r²SCAN run on Sc11Pd4In9 [Cmmm, No. 65] finished: number of electrons in occupied 5p states per In atom = 2.5, occupied In 5p band center relative to the Fermi level = -2.57 eV
r²SCAN run on ScPd2Pt5 [I4/mmm, No. 139] finished: number of electrons in occupied 3d states per Sc atom = 1.8, occupied Sc 3d band center relative to the Fermi level = -3.31 eV, number of electrons in occupied 4d states per Pd atom = 9.3, occupied Pd 4d band center relative to the Fermi level = -2.63 eV, number of electrons in occupied 5d states per Pt atom = 8.9, occupied Pt 5d band center relative to the Fermi level = -3.37 eV
r²SCAN run on MgNi4B [P6/mmm, No. 191] finished: number of electrons in occupied 3d states per Ni atom = 8.9, occupied Ni 3d band center relative to the Fermi level = -1.96 eV, number of electrons in occupied 2p states per B atom = 2.8, occupied B 2p band center relative to the Fermi level = -4.72 eV
r²SCAN run on Sc5Pd4Ge6 [Immm, No. 71] finished: number of electrons in occupied 3d states per Sc atom = 1.8, occupied Sc 3d band center relative to the Fermi level = -2.17 eV, number of electrons in occupied 4d states per Pd atom = 9.3, occupied Pd 4d band center relative to the Fermi level = -3.73 eV, number of electrons in occupied 4s states per Ge atom = 1.4, occupied Ge 4s band center relative to the Fermi level = -9.29 eV
r²SCAN run on ScRuPtAl [Pmmm, No. 47] finished: number of electrons in occupied 3p states per Al atom = 2.3, occupied Al 3p band center relative to the Fermi level = -3.73 eV
r²SCAN run on Heusler Co2ZrSn [Fm-3m] finished: number of electrons in occupied 3d states per Co atom = 7.9, occupied Co 3d band center relative to the Fermi level = -1.89 eV, number of electrons in occupied 4d states per Zr atom = 3.3, occupied Zr 4d band center relative to the Fermi level = -2.59 eV, number of electrons in occupied 5s states per Sn atom = 1.3, occupied Sn 5s band center relative to the Fermi level = -8.63 eV
r²SCAN run on ZrAsP [P4/nmm] finished: number of electrons in occupied 3p states per P atom = 3.4, occupied P 3p band center relative to the Fermi level = -4.39 eV
r²SCAN+rVV10 run on Fr2LiEuAt6 [Fm-3m, No. 225] finished: number of electrons in occupied 5d states per Eu atom = 1.7, occupied Eu 5d band center relative to the Fermi level = -2.82 eV, number of electrons in occupied 4f states per Eu atom = 6.6, occupied Eu 4f band center relative to the Fermi level = -0.71 eV, number of electrons in occupied 6p states per At atom = 5.4, occupied At 6p band center relative to the Fermi level = -1.29 eV
r²SCAN run on La2Mg16Ag [R3m] finished: number of electrons in occupied 5d states per La atom = 3.0, occupied La 5d band center relative to the Fermi level = -1.16 eV, number of electrons in occupied 4f states per La atom = 0.1, occupied La 4f band center relative to the Fermi level = -0.82 eV, number of electrons in occupied 4d states per Ag atom = 9.9, occupied Ag 4d band center relative to the Fermi level = -4.79 eV
r²SCAN+U run on Zn2FeTaO6 [P2_1/m, No. 11] finished: number of electrons in occupied 3d states per Zn atom = 9.9, mean energy of the filled zinc 3d states measured from the valence band edge = -4.78 eV, number of electrons in occupied 3d states per Fe atom = 5.6, mean energy of the filled iron 3d states measured from the valence band edge = -5.66 eV, number of electrons in occupied 5d states per Ta atom = 2.4, mean energy of the filled tantalum 5d states measured from the valence band edge = -4.33 eV
r²SCAN run on ordered ZrPdCuIn0.5Al0.5 [P-4m2, No. 115] finished: number of electrons in occupied 4d states per Zr atom = 3.1, occupied Zr 4d band center relative to the Fermi level = -2.46 eV, number of electrons in occupied 4d states per Pd atom = 9.2, occupied Pd 4d band center relative to the Fermi level = -3.70 eV, number of electrons in occupied 3d states per Cu atom = 9.7, occupied Cu 3d band center relative to the Fermi level = -3.22 eV
r²SCAN run on Ti3NbGa2 [P-3m1] finished: number of electrons in occupied 3d states per Ti atom = 2.9, occupied Ti 3d band center relative to the Fermi level = -1.42 eV, number of electrons in occupied 4d states per Nb atom = 4.4, occupied Nb 4d band center relative to the Fermi level = -1.59 eV, number of electrons in occupied 4s states per Ga atom = 1.2, occupied Ga 4s band center relative to the Fermi level = -6.83 eV
r²SCAN run on Y5MgAg4 [P4/mmm] finished: number of electrons in occupied 4d states per Y atom = 2.2, occupied Y 4d band center relative to the Fermi level = -1.69 eV, number of electrons in occupied 4d states per Ag atom = 9.7, occupied Ag 4d band center relative to the Fermi level = -5.21 eV
r²SCAN run on ordered IrGa0.8Al0.2 [P4/mmm, No. 123] finished: number of electrons in occupied 5d states per Ir atom = 8.1, occupied Ir 5d band center relative to the Fermi level = -3.73 eV, number of electrons in occupied 4s states per Ga atom = 1.0, occupied Ga 4s band center relative to the Fermi level = -8.77 eV, number of electrons in occupied 4p states per Ga atom = 2.2, occupied Ga 4p band center relative to the Fermi level = -5.63 eV
r²SCAN run on NiIrB [F-43m, No. 216] finished: number of electrons in occupied 3d states per Ni atom = 8.8, occupied Ni 3d band center relative to the Fermi level = -2.09 eV, number of electrons in occupied 5d states per Ir atom = 7.9, occupied Ir 5d band center relative to the Fermi level = -3.72 eV, number of electrons in occupied 2p states per B atom = 2.6, occupied B 2p band center relative to the Fermi level = -5.15 eV
r²SCAN run on NaTiO(PO4) [Pna2_1, No. 33] finished: number of electrons in occupied 3d states per Ti atom = 1.9, mean energy of the filled titanium 3d states measured from the valence band edge = -2.95 eV, number of electrons in occupied 3p states per P atom = 1.0, mean energy of the filled phosphorus 3p states measured from the valence band edge = -4.95 eV, number of electrons in occupied 2p states per O atom = 5.0, mean energy of the filled oxygen 2p states measured from the valence band edge = -2.41 eV
r²SCAN run on CaSc2Cu4Si4 [Immm, No. 71] finished: number of electrons in occupied 3d states per Sc atom = 2.0, occupied Sc 3d band center relative to the Fermi level = -2.26 eV, number of electrons in occupied 3d states per Cu atom = 9.7, occupied Cu 3d band center relative to the Fermi level = -3.59 eV, number of electrons in occupied 3p states per Si atom = 3.5, occupied Si 3p band center relative to the Fermi level = -3.04 eV
r²SCAN run on AgAu5Ga2 [Immm, No. 71] finished: number of electrons in occupied 4p states per Ga atom = 2.4, occupied Ga 4p band center relative to the Fermi level = -4.29 eV
r²SCAN run on ZnIn2Ga2 [P4/mbm, No. 127] finished: number of electrons in occupied 3d states per Zn atom = 9.9, occupied Zn 3d band center relative to the Fermi level = -7.67 eV, number of electrons in occupied 5s states per In atom = 1.3, occupied In 5s band center relative to the Fermi level = -4.37 eV, number of electrons in occupied 5p states per In atom = 1.7, occupied In 5p band center relative to the Fermi level = -3.91 eV
r²SCAN run on Ca3Pt9GeB2 [P-3m1, No. 164] finished: number of electrons in occupied 5d states per Pt atom = 9.1, occupied Pt 5d band center relative to the Fermi level = -3.27 eV, number of electrons in occupied 4s states per Ge atom = 1.4, occupied Ge 4s band center relative to the Fermi level = -9.77 eV, number of electrons in occupied 4p states per Ge atom = 3.0, occupied Ge 4p band center relative to the Fermi level = -4.20 eV
r²SCAN run on MgGaRhO4 [Imma, No. 74] finished: number of electrons in occupied 4s states per Ga atom = 0.5, mean energy of the filled gallium 4s states measured from the valence band edge = -7.40 eV, number of electrons in occupied 4p states per Ga atom = 0.7, mean energy of the filled gallium 4p states measured from the valence band edge = -5.49 eV, number of electrons in occupied 4d states per Rh atom = 7.3, mean energy of the filled rhodium 4d states measured from the valence band edge = -2.54 eV
r²SCAN run on AcScO2S [P4mm, No. 99] finished: number of electrons in occupied 2p states per O atom = 4.8, mean energy of the filled oxygen 2p states measured from the valence band edge = -2.20 eV, number of electrons in occupied 3p states per S atom = 4.7, mean energy of the filled sulfur 3p states measured from the valence band edge = -1.14 eV
r²SCAN+rVV10 run on AgBiO2 [P2_1/m, No. 11] finished: number of electrons in occupied 2p states per O atom = 5.0, mean energy of the filled oxygen 2p states measured from the valence band edge = -3.00 eV
r²SCAN run on AuRhSnSe3 [Cmcm, No. 63] finished: number of electrons in occupied 5d states per Au atom = 9.6, occupied Au 5d band center relative to the Fermi level = -4.26 eV, number of electrons in occupied 4d states per Rh atom = 8.0, occupied Rh 4d band center relative to the Fermi level = -2.70 eV, number of electrons in occupied 5s states per Sn atom = 1.6, occupied Sn 5s band center relative to the Fermi level = -6.81 eV
r²SCAN+U run on Ba2FePtO6 [R-3m, No. 166] finished: number of electrons in occupied 2p states per O atom = 5.1, occupied O 2p band center relative to the Fermi level = -2.75 eV
r²SCAN run on TiNbB4 [P6/mmm, No. 191] finished: number of electrons in occupied 3d states per Ti atom = 2.9, occupied Ti 3d band center relative to the Fermi level = -3.62 eV, number of electrons in occupied 4d states per Nb atom = 4.1, occupied Nb 4d band center relative to the Fermi level = -4.48 eV, number of electrons in occupied 2p states per B atom = 2.5, occupied B 2p band center relative to the Fermi level = -5.88 eV
r²SCAN run on LuNiSi3 [Cmmm] finished: number of electrons in occupied 3p states per Si atom = 2.9, occupied Si 3p band center relative to the Fermi level = -4.14 eV
r²SCAN run on AgAu6Sn2 [C2/m, No. 12] finished: number of electrons in occupied 5p states per Sn atom = 2.7, occupied Sn 5p band center relative to the Fermi level = -3.81 eV
r²SCAN run on Ta3WRu [Cmcm, No. 63] finished: number of electrons in occupied 5d states per Ta atom = 3.9, occupied Ta 5d band center relative to the Fermi level = -2.66 eV, number of electrons in occupied 5d states per W atom = 5.2, occupied W 5d band center relative to the Fermi level = -2.36 eV, number of electrons in occupied 4d states per Ru atom = 7.2, occupied Ru 4d band center relative to the Fermi level = -3.25 eV
r²SCAN run on Sc3TaCo4 [Pmmm] finished: number of electrons in occupied 3d states per Sc atom = 2.0, occupied Sc 3d band center relative to the Fermi level = -1.94 eV, number of electrons in occupied 5d states per Ta atom = 4.1, occupied Ta 5d band center relative to the Fermi level = -2.76 eV, number of electrons in occupied 3d states per Co atom = 7.8, occupied Co 3d band center relative to the Fermi level = -2.07 eV
r²SCAN run on NaLiReCl6 [P-31c] finished: number of electrons in occupied 5d states per Re atom = 4.9, mean energy of the filled rhenium 5d states measured from the valence band edge = -3.01 eV, number of electrons in occupied 3p states per Cl atom = 5.5, mean energy of the filled chlorine 3p states measured from the valence band edge = -2.79 eV
r²SCAN run on BaPbBr2F2 [P4mm, No. 99] finished: number of electrons in occupied 5p states per Ba atom = 6.0, mean energy of the filled barium 5p states measured from the valence band edge = -10.40 eV, number of electrons in occupied 6s states per Pb atom = 1.9, mean energy of the filled lead 6s states measured from the valence band edge = -5.72 eV, number of electrons in occupied 6p states per Pb atom = 0.8, mean energy of the filled lead 6p states measured from the valence band edge = -2.66 eV